First-principles data

| crystal | case | method | remark | kinetic energy carried by the projectile 1 fs into the trajectory [eV] | kinetic energy carried by the projectile 6 fs into the trajectory [eV] | kinetic energy carried by the projectile 11 fs into the trajectory [eV] | kinetic energy carried by the projectile 16.3 fs into the trajectory [eV] | kinetic energy carried by the projectile 21.5 fs into the trajectory [eV] | kinetic energy carried by the projectile 24.8 fs into the trajectory [eV] |
|---|---|---|---|---|---|---|---|---|---|
| surface obtained by adding 10.2 Cl atoms per nm² to pristine Si(100) with tilted dimers in p(2×2) order | one impact of a neutral 35 eV Ar atom, incidence angle 0° from the normal, aiming point displaced 0.1 Å from the centre of the widest gap between the outermost atoms, closest approach of the incident line 0.29 Å to Cl 1.1 Å down and 0.60 Å to Si 3.0 Å down from the top, substrate temperature 0 K, depths taken below the uppermost host atom, with negative values above it | r2SCAN molecular dynamics | one trajectory, not a mean | 35.01 | 34.92 | 33.82 | 26.68 | 9.92 | 3.28 |